DFT results

ilmenite-type ZnGeO3 (space group R-3, no. 148)
functional: r2SCAN meta-GGA
shear modulus G: 63 GPa
Young's modulus E: 170 GPa

Ba2LaIn4B4N4 (space group P-6m2, no. 187)
functional: GGA-PBEsol
shear modulus G: 38 GPa
Young's modulus E: 95 GPa

cadmium palladium indium telluride (CdPdIn2Te4) (space group I-42m, no. 121)
functional: r2SCAN meta-GGA
shear modulus G: 15 GPa
Young's modulus E: 40 GPa

platinum titanium oxide (PtTi7O16) (space group P-42m, no. 111)
functional: r2SCAN meta-GGA
shear modulus G: 63 GPa
Young's modulus E: 171 GPa

lanthanum zinc gallium sulfide (La3ZnGaS7) (space group P63, no. 173)
functional: r²SCAN+rVV10
shear modulus G: 31 GPa
Young's modulus E: 80 GPa

BeGeP2 (space group I-42d)
functional: r2SCAN meta-GGA
shear modulus G: 71 GPa
Young's modulus E: 169 GPa

rhenium platinum carbide (Re2PtC) (space group R-3m, no. 166)
functional: r2SCAN meta-GGA
shear modulus G: 133 GPa
Young's modulus E: 354 GPa

frankdicksonite (BaF2)
functional: r2SCAN meta-GGA
shear modulus G: 26 GPa
Young's modulus E: 67 GPa
lab value: shear modulus = 25.2 GPa (295 K, Hill average of single-crystal elastic constants), Young's modulus = 65.4 GPa (298 K, Hill average of single-crystal elastic constants)

cubic KSbO3-type AgBiO3
functional: r2SCAN meta-GGA
shear modulus G: 18 GPa
Young's modulus E: 50 GPa

ordered Ta0.5Nb0.5C (space group P63/mmc, no. 194)
functional: r2SCAN meta-GGA
shear modulus G: 218 GPa
Young's modulus E: 535 GPa

intermetallic MgIr2Al (space group Fm-3m, no. 225)
functional: r2SCAN meta-GGA
shear modulus G: 121 GPa
Young's modulus E: 304 GPa

α-PbO2 (space group Pbcn)
functional: r2SCAN meta-GGA
shear modulus G: 46 GPa
Young's modulus E: 123 GPa